DFT results

DFT (PBEsol) predicts that Hf2Si (P-62m) has a V/N of 18.5 Å^3/atom.
r2SCAN meta-GGA gives a Pt-for-Ni substitution (Pt_Ni) in β1-Ni3Si (1 in 24) a length of lattice vector a of 3.486 Å, an average distance from the dopant site to its 12 nearest neighbors of 2.526 Å and a relative change in volume per atom of 1.888 %.
HSE06 hybrid DFT gives neutral Co on the Zn site (Co_Zn) in ScCo4Zn (F-43m) (24-atom cell) a near-Fermi-level density of states (DOS, window half-width ≈ 0.4 eV) of 0.371 states/eV per atom, a spin polarisation of the electronic states near the Fermi level of -25.79 %, a net spin magnetisation per cell of 24.56 Bohr magnetons and a largest on-site spin moment of 1.894 Bohr magnetons.
DFT (PBEsol) predicts that neutral S on the Pb site (S_Pb) (site 1 of 3) in Pb5SnS6 (C2/m) (36-atom cell, from the pure elements) has a defect formation enthalpy ΔH_f of 1.95 eV.
r2SCAN+D3(BJ) predicts that YSnSe2O (Cmme) has a near-Fermi-level density of states (DOS, window half-width ≈ 0.4 eV) of 0.170 states/eV per atom.
WC predicts that ZnIn4P4S (11-20) (R3m) (8.2 Å film) has an ionization energy of 5.25 eV.
DFT (PBEsol) gives Cu substituting for Co (site 3 of 3) in Co5Pd (P4/mmm) (10% Cu) a near-Fermi-level density of states (DOS, window half-width ≈ 0.4 eV) of 0.993 states/eV per atom, a spin polarisation of the electronic states near the Fermi level of -65.16 %, a net spin magnetisation per cell of 15.95 Bohr magnetons and a largest on-site spin moment of 1.813 Bohr magnetons.
r2SCAN meta-GGA gives a (11-20)-cut slab of Sr2LaTe3 (about 9 Å thick ({110} on the underlying cubic axes)) a near-Fermi-level density of states (DOS, window half-width ≈ 0.2 eV) of 0.358 states/eV per atom.